Relaxed structures from a DFT study of the etch step (*O)2SiF2 + Cl2(g) → (*O)SiClF2 + *OCl (Cl2 breaking the Si-O back bond; once the site has reacted with 1 HF) on amorphous SiO2 with 4.1 OH per nm²

They can include metastable forms, forms that only their symmetry keeps from distorting, and reference structures, such as a clean host or a free molecule. Many lattices were held, and may come from another functional. Learned potentials proposed many of the starting structures, and made any amorphous part.

A slab (2 Cl, 2 F, 12 H, 59 O and 29 Si atoms), relaxed in r2SCAN+rVV10 with the first 34 atoms held:
104
Lattice="12.0481 0 0 -0.1842 12.0409 0 0 0 25" pbc="T T F"
H 6.495 8.504 6
H 1.397 2.37 6.221
H 5.891 4.253 6.189
H 11.44 11.547 6.235
O 0.269 11.591 6.618
O 0.771 2.226 6.933
O 8.161 3.645 7.092
H 10.633 4.226 7.212
Si 6.606 3.958 7.436
Si 6.571 8.685 7.449
Si 0.771 0.764 7.654
O 7.192 10.182 7.744
H 2.94 4.14 7.884
Si 9.444 3.98 8.027
O 5.941 2.668 8.148
O 7.549 7.546 8.092
O 5.076 8.57 8.086
O 2.237 0.405 8.21
O 6.488 5.182 8.481
O 9.145 0.083 8.704
O 11.695 0.874 8.784
O 9.067 5.368 8.81
O 3.884 10.753 8.875
O 9.703 2.679 8.951
Si 7.654 6.183 8.968
Si 7.948 10.878 9.001
Si 3.326 0.06 9.347
Si 10.2 1.178 9.301
Si 4.285 9.267 9.312
O 8.806 9.659 9.647
O 2.968 8.441 9.835
O 6.863 11.426 10.101
O 5.329 9.28 10.562
O 2.308 11.819 10.685
Si 2.953 4.263 9.35
O 2.965 5.863 9.491
Si 5.349 2.514 9.644
O 4.478 1.149 9.657
O 4.325 3.705 10.002
O 1.723 3.569 10.182
O 7.362 6.472 10.528
O 6.609 2.632 10.638
Si 2.865 7.019 10.584
O 10.261 1.035 10.906
Si 9.269 9.535 11.197
O 1.448 6.8 11.343
O 10.812 9.926 11.394
O 4.168 7.028 11.564
Si 1.285 3.241 11.723
Si 7.15 11.562 11.708
O 11.724 3.057 11.78
O 9.013 8.059 11.775
O 9.042 3.149 11.893
Si 4.994 8.396 11.912
Si 10.367 2.203 12.035
Si 7.508 2.57 11.987
Si 7.703 7.119 11.958
O 8.366 10.557 12.077
Si 2.068 0.272 12.158
O 7.762 0.982 12.183
O 2.049 1.899 12.255
O 0.373 11.792 12.339
O 6.438 7.992 12.503
O 1.683 4.527 12.66
Si 11.628 10.438 12.689
O 5.964 11.17 12.75
Si 1.207 6.078 12.776
O 4.022 9.227 12.896
O 8.056 6.033 13.08
O 0.572 9.226 13.084
O 6.677 3.247 13.172
O 11.722 6.142 13.331
O 2.816 11.597 13.277
O 10.411 1.51 13.49
O 2.018 7.045 13.826
H 7.169 3.644 13.915
O 10.632 10.888 13.896
Si 3.44 10.274 13.986
H 7.968 9.82 14.24
Si 1.276 8.428 14.313
Si 6.13 11.037 14.374
Si 10.71 0.336 14.56
Si 8.271 6.104 14.687
O 7.156 9.822 14.767
Si 11.325 6.534 14.877
O 2.362 9.466 14.908
O 4.66 10.722 14.949
O 6.864 0.362 15.047
O 9.745 6.726 14.991
O 8.171 4.536 15.101
O 0.061 0.589 15.332
O 0.084 7.904 15.294
H 7.084 7.921 15.323
O 7.159 6.964 15.465
O 9.468 0.301 15.596
H 0.15 1.401 15.841
O 11.785 5.337 15.891
H 8.19 4.221 16.009
Si 8.012 0.659 16.13
H 0.567 5.464 16.359
F 7.91 2.189 16.51
Cl 10.958 3.23 17.289
F 7.555 11.897 17.452
Cl 10.485 1.721 18.521

A slab (2 Cl, 2 F, 12 H, 59 O and 29 Si atoms), relaxed in r2SCAN+rVV10 with the first 34 atoms held:
104
Lattice="12.0481 0 0 -0.1842 12.0409 0 0 0 25" pbc="T T F"
H 6.495 8.504 6
H 1.397 2.37 6.221
H 5.891 4.253 6.189
H 11.44 11.547 6.235
O 0.269 11.591 6.618
O 0.771 2.226 6.933
O 8.161 3.645 7.092
H 10.633 4.226 7.212
Si 6.606 3.958 7.436
Si 6.571 8.685 7.449
Si 0.771 0.764 7.654
O 7.192 10.182 7.744
H 2.94 4.14 7.884
Si 9.444 3.98 8.027
O 5.941 2.668 8.148
O 7.549 7.546 8.092
O 5.076 8.57 8.086
O 2.237 0.405 8.21
O 6.488 5.182 8.481
O 9.145 0.083 8.704
O 11.695 0.874 8.784
O 9.067 5.368 8.81
O 3.884 10.753 8.875
O 9.703 2.679 8.951
Si 7.654 6.183 8.968
Si 7.948 10.878 9.001
Si 3.326 0.06 9.347
Si 10.2 1.178 9.301
Si 4.285 9.267 9.312
O 8.806 9.659 9.647
O 2.968 8.441 9.835
O 6.863 11.426 10.101
O 5.329 9.28 10.562
O 2.308 11.819 10.685
Si 2.953 4.265 9.351
O 2.958 5.863 9.496
Si 5.348 2.518 9.641
O 4.481 1.15 9.661
O 4.328 3.71 10.005
O 1.728 3.554 10.174
O 7.347 6.454 10.533
O 6.625 2.655 10.617
Si 2.854 7.021 10.589
O 10.252 1.022 10.905
Si 9.269 9.528 11.201
O 1.441 6.809 11.349
O 10.82 9.882 11.41
O 4.162 7.028 11.564
Si 1.285 3.245 11.717
Si 7.153 11.56 11.708
O 11.725 3.048 11.765
O 8.978 8.053 11.777
O 9.053 3.144 11.853
Si 4.975 8.404 11.912
Si 10.374 2.197 12.024
Si 7.523 2.573 11.965
Si 7.67 7.119 11.96
O 8.395 10.587 12.064
Si 2.062 0.27 12.159
O 7.713 0.993 12.207
O 2.04 1.898 12.258
O 0.37 11.776 12.334
O 6.417 8.001 12.508
O 1.667 4.536 12.642
Si 11.638 10.414 12.698
O 5.978 11.135 12.744
Si 1.212 6.094 12.795
O 4.006 9.24 12.888
O 7.955 6.013 13.105
O 0.595 9.226 13.113
O 6.764 3.246 13.216
H 6.728 4.211 13.239
O 2.816 11.609 13.283
O 11.74 6.178 13.358
O 10.403 1.511 13.484
O 2.059 7.056 13.815
O 10.629 10.881 13.893
Si 3.444 10.286 13.991
Si 1.312 8.421 14.34
H 8.057 9.881 14.449
Si 6.145 11.036 14.371
Si 10.714 0.33 14.549
Si 8.332 6.279 14.686
O 9.711 7.131 14.744
O 7.16 9.828 14.806
Si 11.251 6.643 14.865
O 2.387 9.475 14.927
O 4.676 10.727 14.942
O 6.88 0.38 14.997
Cl 3.823 3.87 15.017
Cl 5.145 5.368 15.202
H 6.998 8.02 15.241
O 0.071 0.582 15.308
O 0.139 7.903 15.33
H 8.037 4.128 15.436
O 8.652 4.869 15.403
O 7.145 7.076 15.438
O 9.476 0.298 15.594
H 0.209 1.397 15.796
O 11.409 5.438 15.927
Si 8.024 0.785 16.044
H 10.596 4.93 16.056
F 7.998 2.356 16.193
F 7.713 0.196 17.463

A slab (2 Cl, 2 F, 12 H, 59 O and 29 Si atoms), relaxed in r2SCAN+rVV10 with the first 34 atoms held:
104
Lattice="12.0481 0 0 -0.1842 12.0409 0 0 0 25" pbc="T T F"
H 6.495 8.504 6
H 1.397 2.37 6.221
H 5.891 4.253 6.189
H 11.44 11.547 6.235
O 0.269 11.591 6.618
O 0.771 2.226 6.933
O 8.161 3.645 7.092
H 10.633 4.226 7.212
Si 6.606 3.958 7.436
Si 6.571 8.685 7.449
Si 0.771 0.764 7.654
O 7.192 10.182 7.744
H 2.94 4.14 7.884
Si 9.444 3.98 8.027
O 5.941 2.668 8.148
O 7.549 7.546 8.092
O 5.076 8.57 8.086
O 2.237 0.405 8.21
O 6.488 5.182 8.481
O 9.145 0.083 8.704
O 11.695 0.874 8.784
O 9.067 5.368 8.81
O 3.884 10.753 8.875
O 9.703 2.679 8.951
Si 7.654 6.183 8.968
Si 7.948 10.878 9.001
Si 3.326 0.06 9.347
Si 10.2 1.178 9.301
Si 4.285 9.267 9.312
O 8.806 9.659 9.647
O 2.968 8.441 9.835
O 6.863 11.426 10.101
O 5.329 9.28 10.562
O 2.308 11.819 10.685
Si 2.95 4.263 9.35
O 2.955 5.863 9.484
Si 5.35 2.518 9.648
O 4.478 1.151 9.659
O 4.323 3.709 10
O 1.725 3.562 10.188
O 7.354 6.479 10.526
Si 2.868 7.015 10.582
O 6.598 2.648 10.661
O 10.26 1.032 10.905
Si 9.274 9.54 11.196
O 1.459 6.787 11.354
O 10.826 9.904 11.384
O 4.18 7.017 11.549
Si 1.29 3.232 11.729
Si 7.155 11.557 11.71
O 11.728 3.044 11.792
O 9.009 8.064 11.765
O 9.048 3.139 11.907
Si 4.992 8.391 11.906
Si 10.37 2.193 12.037
Si 7.508 2.572 12.005
Si 7.697 7.136 11.953
O 8.399 10.589 12.062
Si 2.07 0.262 12.159
O 7.738 0.983 12.195
O 2.049 1.887 12.26
O 0.38 11.766 12.339
O 6.436 8.011 12.507
O 1.696 4.51 12.67
Si 11.653 10.394 12.674
Si 1.221 6.064 12.788
O 5.971 11.15 12.751
O 3.991 9.207 12.873
O 8.039 6.051 13.078
O 0.601 9.186 13.06
O 6.72 3.26 13.217
O 2.816 11.584 13.279
O 11.744 6.125 13.354
O 10.423 1.473 13.485
O 2.045 7.023 13.833
H 7.242 3.728 13.898
O 10.683 10.842 13.911
Si 3.431 10.248 13.973
Si 1.285 8.397 14.312
Si 6.092 11.142 14.385
Si 10.799 0.317 14.527
Si 8.263 6.202 14.681
H 8.137 10.32 14.781
Si 11.297 6.537 14.888
O 9.729 6.852 14.935
O 2.346 9.463 14.91
O 7.209 10.088 14.911
O 4.651 10.669 14.94
O 6.538 0.594 14.968
Cl 4.056 2.315 15.156
O 8.163 4.649 15.152
O 0.134 0.74 15.253
O 0.097 7.892 15.295
H 7.135 8.053 15.315
O 7.152 7.091 15.433
O 9.494 0.308 15.567
H 0.491 0.176 15.943
O 11.571 5.337 15.937
Si 5.73 1.554 15.962
H 7.959 4.402 16.057
H 0.418 5.028 16.091
F 6.68 2.727 16.418
Cl 9.606 11.377 16.922
F 5.344 0.781 17.278

A slab (2 Cl, 2 F, 12 H, 59 O and 29 Si atoms), relaxed in r2SCAN+rVV10 with the first 34 atoms held:
104
Lattice="12.0481 0 0 -0.1842 12.0409 0 0 0 25" pbc="T T F"
H 6.495 8.504 6
H 1.397 2.37 6.221
H 5.891 4.253 6.189
H 11.44 11.547 6.235
O 0.269 11.591 6.618
O 0.771 2.226 6.933
O 8.161 3.645 7.092
H 10.633 4.226 7.212
Si 6.606 3.958 7.436
Si 6.571 8.685 7.449
Si 0.771 0.764 7.654
O 7.192 10.182 7.744
H 2.94 4.14 7.884
Si 9.444 3.98 8.027
O 5.941 2.668 8.148
O 7.549 7.546 8.092
O 5.076 8.57 8.086
O 2.237 0.405 8.21
O 6.488 5.182 8.481
O 9.145 0.083 8.704
O 11.695 0.874 8.784
O 9.067 5.368 8.81
O 3.884 10.753 8.875
O 9.703 2.679 8.951
Si 7.654 6.183 8.968
Si 7.948 10.878 9.001
Si 3.326 0.06 9.347
Si 10.2 1.178 9.301
Si 4.285 9.267 9.312
O 8.806 9.659 9.647
O 2.968 8.441 9.835
O 6.863 11.426 10.101
O 5.329 9.28 10.562
O 2.308 11.819 10.685
Si 2.951 4.262 9.35
O 2.958 5.862 9.485
Si 5.351 2.517 9.648
O 4.478 1.151 9.659
O 4.324 3.708 10.001
O 1.725 3.563 10.187
O 7.355 6.478 10.526
Si 2.867 7.016 10.582
O 6.601 2.645 10.658
O 10.26 1.032 10.906
Si 9.274 9.539 11.195
O 1.457 6.79 11.351
O 10.827 9.903 11.38
O 4.178 7.019 11.551
Si 1.289 3.233 11.728
Si 7.157 11.557 11.71
O 11.728 3.044 11.792
O 9.009 8.063 11.765
O 9.047 3.138 11.911
Si 4.99 8.393 11.906
Si 10.37 2.192 12.039
Si 7.507 2.571 12.005
Si 7.695 7.136 11.953
O 8.399 10.586 12.063
Si 2.072 0.264 12.16
O 7.741 0.982 12.193
O 2.048 1.888 12.258
O 0.383 11.763 12.343
O 6.435 8.013 12.506
O 1.692 4.513 12.668
Si 11.653 10.392 12.672
Si 1.22 6.067 12.785
O 5.973 11.149 12.75
O 3.99 9.213 12.872
O 8.036 6.054 13.082
O 0.599 9.184 13.06
O 6.71 3.253 13.214
O 2.822 11.594 13.283
O 11.744 6.127 13.353
O 10.426 1.473 13.487
O 2.045 7.025 13.83
H 7.222 3.73 13.896
O 10.676 10.839 13.905
Si 3.433 10.253 13.974
Si 1.285 8.397 14.312
Si 6.1 11.123 14.382
Si 10.797 0.311 14.526
Si 8.262 6.209 14.684
H 8.13 10.246 14.713
Si 11.297 6.537 14.887
O 9.73 6.859 14.941
O 2.345 9.467 14.906
O 7.203 10.044 14.894
O 4.655 10.67 14.942
O 6.594 0.565 14.96
O 8.154 4.655 15.144
O 0.133 0.722 15.257
O 0.098 7.89 15.295
H 7.131 8.063 15.304
O 7.154 7.102 15.433
O 9.495 0.306 15.569
F 4.949 2.414 15.791
O 11.565 5.33 15.932
H 0.473 0.157 15.955
H 0.392 4.943 16.008
H 8.138 4.372 16.061
Si 6.166 1.503 16.178
F 7.365 2.456 16.55
Cl 9.598 11.368 16.92
Cl 5.69 0.452 17.828

A slab (2 Cl, 2 F, 12 H, 59 O and 29 Si atoms), relaxed in r2SCAN+rVV10 with the first 34 atoms held:
104
Lattice="12.0481 0 0 -0.1842 12.0409 0 0 0 25" pbc="T T F"
H 6.495 8.504 6
H 1.397 2.37 6.221
H 5.891 4.253 6.189
H 11.44 11.547 6.235
O 0.269 11.591 6.618
O 0.771 2.226 6.933
O 8.161 3.645 7.092
H 10.633 4.226 7.212
Si 6.606 3.958 7.436
Si 6.571 8.685 7.449
Si 0.771 0.764 7.654
O 7.192 10.182 7.744
H 2.94 4.14 7.884
Si 9.444 3.98 8.027
O 5.941 2.668 8.148
O 7.549 7.546 8.092
O 5.076 8.57 8.086
O 2.237 0.405 8.21
O 6.488 5.182 8.481
O 9.145 0.083 8.704
O 11.695 0.874 8.784
O 9.067 5.368 8.81
O 3.884 10.753 8.875
O 9.703 2.679 8.951
Si 7.654 6.183 8.968
Si 7.948 10.878 9.001
Si 3.326 0.06 9.347
Si 10.2 1.178 9.301
Si 4.285 9.267 9.312
O 8.806 9.659 9.647
O 2.968 8.441 9.835
O 6.863 11.426 10.101
O 5.329 9.28 10.562
O 2.308 11.819 10.685
Si 2.946 4.263 9.35
O 2.951 5.862 9.492
Si 5.347 2.519 9.646
O 4.478 1.151 9.659
O 4.318 3.707 10
O 1.718 3.561 10.184
O 7.354 6.479 10.526
Si 2.864 7.018 10.586
O 6.598 2.651 10.654
O 10.257 1.034 10.906
Si 9.278 9.539 11.195
O 1.454 6.795 11.358
O 10.833 9.893 11.382
O 4.174 7.023 11.557
Si 1.282 3.235 11.725
Si 7.163 11.557 11.71
O 11.72 3.046 11.796
O 9.006 8.065 11.768
O 9.039 3.144 11.908
Si 4.989 8.397 11.909
Si 10.359 2.196 12.038
Si 7.499 2.574 12.002
Si 7.694 7.136 11.954
O 8.414 10.598 12.057
Si 2.069 0.266 12.158
O 7.734 0.987 12.189
O 2.04 1.891 12.262
O 0.378 11.768 12.324
O 6.433 8.01 12.508
O 1.683 4.515 12.664
Si 11.661 10.394 12.667
Si 1.212 6.068 12.79
O 5.991 11.138 12.76
O 3.998 9.223 12.877
O 8.035 6.049 13.079
O 0.613 9.192 13.057
O 6.696 3.253 13.208
O 11.73 6.135 13.347
O 2.818 11.598 13.281
O 10.406 1.482 13.491
O 2.035 7.023 13.84
H 7.205 3.719 13.899
O 10.694 10.846 13.904
Si 3.434 10.263 13.978
Si 1.291 8.409 14.314
Si 6.116 11.104 14.391
Si 10.821 0.314 14.515
Si 8.259 6.186 14.681
Si 11.31 6.548 14.885
O 9.734 6.813 14.949
O 2.361 9.46 14.91
O 7.188 9.997 14.91
H 8.12 10.247 14.916
O 4.657 10.692 14.942
O 6.662 0.532 14.977
O 8.146 4.63 15.136
O 0.198 0.593 15.23
O 0.093 7.91 15.294
H 7.118 8.038 15.29
O 7.158 7.08 15.439
O 9.549 0.342 15.593
H 0.362 1.463 15.602
O 11.681 5.351 15.921
F 5.075 2.345 15.977
H 8.118 4.346 16.053
Si 6.317 1.425 16.254
H 0.433 5.459 16.439
F 7.527 2.384 16.578
Cl 9.581 11.324 16.897
Cl 5.955 0.321 17.896

A slab (2 Cl, 2 F, 12 H, 59 O and 29 Si atoms), relaxed in r2SCAN+rVV10 with the first 34 atoms held:
104
Lattice="12.0481 0 0 -0.1842 12.0409 0 0 0 25" pbc="T T F"
H 6.495 8.504 6
H 1.397 2.37 6.221
H 5.891 4.253 6.189
H 11.44 11.547 6.236
O 0.269 11.59 6.618
O 0.771 2.226 6.933
O 8.161 3.645 7.092
H 10.634 4.226 7.212
Si 6.606 3.958 7.436
Si 6.571 8.685 7.449
Si 0.771 0.764 7.654
O 7.192 10.182 7.744
H 2.94 4.14 7.884
Si 9.444 3.98 8.027
O 5.941 2.668 8.148
O 7.549 7.546 8.092
O 5.076 8.57 8.086
O 2.237 0.405 8.21
O 6.488 5.182 8.481
O 9.145 0.083 8.704
O 11.695 0.874 8.784
O 9.067 5.368 8.81
O 3.884 10.753 8.875
O 9.703 2.679 8.951
Si 7.654 6.183 8.968
Si 7.948 10.878 9
Si 3.326 0.06 9.346
Si 10.2 1.178 9.301
Si 4.285 9.267 9.312
O 8.806 9.659 9.647
O 2.968 8.441 9.835
O 6.863 11.426 10.101
O 5.329 9.28 10.562
O 2.308 11.819 10.685
Si 2.946 4.262 9.351
O 2.955 5.862 9.487
Si 5.349 2.518 9.648
O 4.479 1.15 9.66
O 4.318 3.705 10.002
O 1.718 3.565 10.189
O 7.356 6.48 10.526
Si 2.867 7.016 10.584
O 6.601 2.652 10.656
O 10.259 1.032 10.906
Si 9.279 9.539 11.193
O 1.458 6.792 11.355
O 10.835 9.894 11.371
O 4.177 7.021 11.554
Si 1.286 3.234 11.731
Si 7.163 11.557 11.709
O 11.725 3.039 11.805
O 9.009 8.066 11.768
O 9.047 3.136 11.918
Si 4.991 8.395 11.908
Si 10.366 2.187 12.045
Si 7.503 2.574 12.005
Si 7.696 7.138 11.954
O 8.414 10.597 12.058
Si 2.072 0.267 12.158
O 7.734 0.986 12.192
O 2.05 1.89 12.257
O 0.382 11.765 12.333
O 6.435 8.014 12.507
O 1.691 4.514 12.669
Si 11.664 10.387 12.659
Si 1.221 6.068 12.788
O 5.986 11.139 12.755
O 3.996 9.217 12.877
O 0.62 9.187 13.046
O 8.035 6.054 13.081
O 6.703 3.259 13.209
O 2.82 11.598 13.283
O 11.744 6.131 13.355
O 10.414 1.459 13.492
O 2.048 7.025 13.835
H 7.214 3.723 13.901
O 10.691 10.825 13.897
Si 3.438 10.261 13.975
Si 1.293 8.403 14.307
Si 6.113 11.114 14.386
Si 10.813 0.297 14.52
Si 8.262 6.203 14.683
H 8.133 10.251 14.808
Si 11.299 6.547 14.887
O 9.729 6.852 14.943
O 2.35 9.473 14.908
O 7.2 10.022 14.908
O 4.659 10.685 14.942
O 6.641 0.551 14.96
O 8.15 4.648 15.14
O 0.155 0.719 15.231
O 0.096 7.906 15.286
H 7.127 8.056 15.297
O 7.154 7.095 15.434
O 9.53 0.265 15.59
H 0.523 0.143 15.906
O 11.577 5.351 15.942
F 5.068 2.283 16.107
H 8.189 4.357 16.054
H 0.422 5.028 16.077
Si 6.352 1.398 16.283
F 7.548 2.385 16.563
Cl 9.679 11.294 16.909
Cl 6.123 0.227 17.904
